At the DFT-PBE level, Sn₂NiCoCu₄ (Amm2) (-2.4% [001] uniaxial strain) shows a longest Cu–neighbour distance in the first coordination sphere of 2.863 Å and a mean strain normal to the load axis of 0.809 %.

According to DFT-r2SCAN, Cu₅In₃O₄ (Cm) (pressurized to 7.5 GPa) has a longest Cu–neighbour distance in the first coordination sphere of 1.870 Å and a relative change in volume ΔV/V0 of -8.201 %.

At the DFT-PBE level, Ni3AgCu2Bi2 (Pmm2) (-2.4% uniaxial strain along [010]) shows a longest Cu–neighbour distance in the first coordination sphere of 2.951 Å and a mean strain normal to the load axis of 1.102 %.

At the DFT-PBE level, SnCu₆Sb (Pmm2) shows a longest Cu–neighbour distance in the first coordination sphere of 3.085 Å.

According to DFT-PBEsol, Cu₃Co (Pmmm) (under biaxial strain of +3% in the (001) plane) has a longest Cu–neighbour distance in the first coordination sphere of 2.567 Å and an out-of-plane strain normal to (001) of -2.062 %.

According to DFT-r2SCAN, Ag3Cu3Sn2 (Pm) (+1.6% biaxial strain in the (001) plane) has a longest Cu–neighbour distance in the first coordination sphere of 3.305 Å and an out-of-plane strain normal to (001) of -2.662 %.

According to DFT-PBEsol, CuCd₂O₃ (Immm) (under biaxial strain of -0.5% in the (100) plane) has a longest Cu–neighbour distance in the first coordination sphere of 1.933 Å and an out-of-plane strain normal to (100) of 0.446 %.

At the DFT-PBE level, NiCuZn2 (Pmmm) (-2.4% biaxial strain in the (010) plane) shows a longest Cu–neighbour distance in the first coordination sphere of 2.652 Å and an out-of-plane strain normal to (010) of 4.152 %.

At the DFT-PBEsol level, orthorhombic Cu₃AsS₄ (under biaxial strain of +0.75% in the (001) plane) shows a longest Cu–neighbour distance in the first coordination sphere of 2.289 Å and an out-of-plane strain normal to (001) of -0.439 %.

At the DFT-PBEsol level, Sn₆Cu₅Au (P3̄m1) (under biaxial strain of +3% in the (101̄0) plane) (remark: doubtful) shows a longest Cu–neighbour distance in the first coordination sphere of 2.750 Å.

At the DFT-PBEsol level, Sn₂CuAg₂Ni₃ (Pm) (under biaxial strain of +1.5% in the (010) plane) shows a longest Cu–neighbour distance in the first coordination sphere of 2.857 Å and an out-of-plane strain normal to (010) of -1.429 %.

According to DFT-r2SCAN, Sn₂NiCu₅ (Pmm2) has a longest Cu–neighbour distance in the first coordination sphere of 2.961 Å.